Within r²SCAN, RuIrZnGa (F-43m) is found to have a single-crystal elastic constant C11 of 321 GPa, a single-crystal elastic constant C12 of 185 GPa and a single-crystal elastic constant C44 of 126 GPa.